DFT results

With PET-OMat-S (machine-learned potential), we obtain for Cu3GaTe4 (I-42m) (in the Ag3GaTe4 lattice) a stiffness matrix element C44 of 17.17 GPa, a Poisson's ratio (Voigt–Reuss–Hill average) of 0.245, a speed of sound (longitudinal, polycrystalline) of 2.749 km s⁻¹, a transverse sound velocity vt of the polycrystalline aggregate of 1.597 km s⁻¹ and a θD from elastic constants of 166.8 K. Calculations on WS2F2 (Cmcm) with rev-vdW-DF2 (remark: doubtful: two programs disagree under rev-vdW-DF2) yield a computed band gap of 1.2 eV. With BLYP, we obtain for Y2CN2O2 (P63/mmc) (remark: doubtful: it includes the strain energy of another functional's geometry) a formation energy of -2.5 eV per atom. With MACE-MPA-0 (machine-learned potential), we obtain for HfPdGa (P-62m) (remark: doubtful: it relaxed to a cell whose proportions differ from the given one's by over 8%) a frequency of the lowest Γ-point optical mode (negative values denote imaginary frequencies) of 82.84 cm⁻¹. With HSE06, we obtain for MnFeCo6 (Pmmm) a computed band gap of 0.0 eV. With PBEsol, we obtain for SrBiPO6 (P312) (remark: without LO-TO splitting) a top zone-centre optical mode of 698 cm⁻¹. Calculations on MnFeCo4Ga2 (R3m) (under biaxial strain of +2.4% in the (11-20) plane) with PBEsol yield a density of states N(E) averaged over approximately EF ± 0.4 eV of 0.619 states/eV per atom, a spin polarisation near the Fermi level of 22.55 %, a maximum local spin moment of 2.844 μB, a strain energy per atom of 15.41 meV/atom and an average in-plane normal stress (+ tensile, − compressive) of 8.651 GPa. Calculations on K2Li4Ac2BiSb3 (Cm) with HSE06 yield an average K-site bond length (12 nearest neighbors) of 3.681 angstrom.